DFT results

HSE06-D3(BJ)//r2SCAN+rVV10 gives the etch step (*Si)2(*SiCl)CCl + HCl(g) → (*Si)2CHCl + *SiCl2 (HCl breaking the C-Si dimer bond; C in place of the reacting Si atom) on silicon (100) surface in the 2×1 reconstruction with one chlorine atom at each end of every dimer (1.18 nm² cell) (remark: its k-points omit Γ, so the gap may be too wide) a computed energy gap Eg of the thin slab with its surface states prior to the reaction of 1.91 eV, a slab HOMO energy vs. vacuum before the reaction step of -6.53 eV, a vacuum-aligned LUMO level of the starting slab of -4.62 eV, a computed transition-state bandgap of the thin slab with surface states of 1.45 eV and a computed E_gap (thin slab, incl. surface states, products adsorbed) of 2.02 eV.

DFT-r2SCAN gives ZrO2 in the polar orthorhombic phase (space group Pca2_1, No. 29) with uncompensated V_O on 1.56% of O sites (clamped to the polar phase's (001) plane at +2% biaxial strain, in its own lowest orientation, Zr32O63 cell) (remark: not checked against measurements) an energy difference from the polar Pca2_1 film, E − E_film(Pca2_1) of -9.2 meV per formula unit.

r2SCAN+rVV10 predicts that a substrate-free HfO2 film 8 cation layers thick, cut parallel to the (011) plane of the non-polar Pbcn crystal (indexed on a 4.9 × 5.7 × 5.2 Å cell, with 2 H2O taken up on each face per 38 Å² cell) (remark: not checked against measurements; sensitive to the arrangement of H) has a mean cation–O bond length for 2-coordinate O on the lower-vacuum-level side of 1.98 Å, a Bader charge averaged over O sites bound to 2 cations on the face of lower vacuum level of -1.28 e, a mean cation–O bond length for 3-coordinate O on the lower-vacuum-level side of 2.10 Å, a Bader charge averaged over O sites bound to 3 cations on the face of lower vacuum level of -1.33 e, an average bond length of OH bonded to 1 cation on the surface with the lower vacuum level of 1.99 Å and an average partial charge (Bader) on OH attached to 1 cation on the face where the vacuum level is lower of -0.66 e.

transition-state theory with Eckart tunneling on r2SCAN-D4//ωB97X-D3(BJ) predicts that the gas-phase reaction B(CH3)3 + CH3CH2OH → B(CH3)2(OCH2CH3) + CH4 (remark: the same calculation in ωB97M-V missed its lab check on rates) has a log10 rate constant (cm3 molecule-1 s-1, 100 °C, high-P limit) of -24.1, a log10 rate constant (cm3 molecule-1 s-1, 200 °C, high-P limit) of -22.3, a log10 rate constant (cm3 molecule-1 s-1, 300 °C, high-P limit) of -21.0 and a log10 rate constant (cm3 molecule-1 s-1, 400 °C, high-P limit) of -20.0.

r2SCAN+rVV10 gives zinc at the coherent interface between copper (111) and bilayer hexagonal BN (substituting on the most compressed Cu site, one solute atom per 0.66 nm², matched at 1:1 surface cells, rotated by 0°, BN strained by 0.7% and 0.7%) (remark: not checked against measurements; an idealized interface, with no sites tried inside the BN) a segregation energy relative to a substitutional site in bulk Cu (negative = favorable segregation) of 0.04 eV.

rev-vdW-DF2 gives the band of the symmetric C-H stretch of CH3 bonded to Mo (one mode per cell) at the reacting site after the step O-MoCl4* + AlMe3 → O-MoMeCl3* + AlMe2Cl (earlier: MoCl5 binds at O-H and loses Cl as HCl) on α-cristobalite SiO2(101) with 4.9 single silanols per nm² (1.6 nm² cell) (remark: the product may have lower forms) a mean bond length ⟨r⟩ of the stretching bonds of 1.106 Å.

PBEsol with a finer k-mesh on r2SCAN+rVV10 geometries predicts that the NbN/Al0.86B0.14N/NbN stack in short circuit ((0001)-oriented wurtzite film, N-terminated (111) electrodes) (8 cation planes thick, ordered alloy with zigzag chains of the rarer cation, rock-salt NbN strained to fit the film, single domain) (remark: the same calculation in HSE06 missed its lab check; an electrode reconstructed; an interface reacted) has an n-type SBH (polarization away from the interface) of 3.03 eV, a φBn at the interface where P points from the film into the electrode of 2.10 eV, an EF − EV at the interface that the polarisation points away from of 0.95 eV and a hole Schottky barrier height with polarization pointing toward the interface of 1.89 eV.

PBEsol + Kubo-Greenwood gives randomly distributed substitutional Ar on Al sites in tetragonal copper dialuminide [I4/mcm] (6.2 per 100 lattice sites, or 9% of the Al sites, atoms at rest, averaged over directions) (remark: the lattice partly rebuilt itself on relaxing; a cell changed shape, which a film might not allow; not fully relaxed) a residual resistivity ρ0 of 60.7 uOhm cm and a concentration-normalised residual resistivity of the defects of 9.8 μΩ cm per % of sites.

RPBE//r2SCAN+rVV10 predicts that the etch step *Mg + *OH + HBr(g) → *Mg-Br + H2O(g) (HBr turning OH into H2O; once the site has reacted with 1 HBr) on clean MgO(100) (1.41 nm² cell) (remark: not checked against measurements; includes a rearrangement after desorption) has a desorption energy of the gas-phase product of -0.16 eV.

harmonic transition-state theory on RPBE//rev-vdW-DF2 predicts that the reaction N2H4* → 2 NH2* on Ir(111) precovered with 2.9 PF3 per nm² (1.03 nm² cell) (remark: the barrier may be too low, as DFT didn't follow the whole path) has a log10 k_fwd (s⁻¹) at 200 °C of 10.2, a log10 k_fwd (s⁻¹) at 300 °C of 10.7, a log10 k_fwd (s⁻¹) at 400 °C of 11.0 and a lg(k_rev/s⁻¹) at 300 °C, site-normalised, unit coverages of 2.7.

DFT-PBEsol gives diffusion of W along the Rh(111)–TaN(0001) coincidence boundary, with Ta-terminated WC-type TaN (matched at 16:13 surface cells, rotated by 13.9°, TaN strained by 1.5% and 1.5%) (remark: the same calculation in r2SCAN missed its lab check; an idealized interface) an energy penalty for substitutional occupancy by W relative to its most stable state there of 0.00 eV.

LAK on r2SCAN geometries gives an O atom (bonded to 2 In and 1 Ga; 3.31 Å from the defect) at an O vacancy holding two H (charge +2; as one H on metal and a hydroxyl; the missing O was bonded to 3 Ga; nearest metals Ga at 2.0 Å, Ga at 2.1 Å, Ga at 2.3 Å, Ga at 2.8 Å and Ga at 3.1 Å) in In-Ga-O in the amorphous phase (In:Ga at. ratio 1:2) (remark: such values missed their lab check; a learned potential made the glass) a ¹⁷O C_Q of 6.15 MHz.

r2SCAN+rVV10 gives the removal of one surface atom as H2O(g) on initially bare ZrO2(-111) (monoclinic phase) + 10.5 HBr/nm² adsorbed (1.33 nm² cell) (remark: not checked against measurements; a rebuilt layer, which a real surface needn't reach; an upper bound) a ΔE_rem (minimum over sites found, any ligands supplied by the surface) of 0.70 eV.

r2SCAN+rVV10 predicts that the band of the rock of NH2 bonded to Si (4 modes per cell) at the reacting site after the step Mo(CO)6 → Mo(CO)5* + CO on β-Si3N4(0001) with NH2 and NH coverages of 6.0 and 6.0 nm⁻² (1.5 nm² cell) (remark: the product may have lower forms) has an assigned motion's contribution to the vibrational band of 72 %.

DFT-HSE06 gives C on Al's site next to a vacancy of O in α-Al2O3 [R-3c] (net spin 2 μB at charge -1 and 1 μB at charge -2) (remark: the same atoms are lower as another defect; it has rearranged away from the named sites; such values missed their lab check) a full width at half maximum of the emission band at 0 K for electron capture at charge -1 of 0.88 eV and a full width at half maximum of the emission band at 0 K for hole capture at charge -2 of 0.85 eV.

RPBE on r2SCAN geometries predicts that Mg diffusing by the vacancy mechanism in cubic RuTi [Pm-3m] (on Ti's site, paired with a vacancy of Ti, rich limits set by the pure elements or spontaneous vacancies, ignoring other compounds) (remark: the same calculation in r2SCAN missed its lab check; may not be converged with the cell's size; an upper bound; diffusion in real samples may be far faster) has a Q with thermal equilibrium vacancies (Ru-rich limit) of 4.60 eV and a Q with thermal equilibrium vacancies (Ti-rich limit) of 6.08 eV.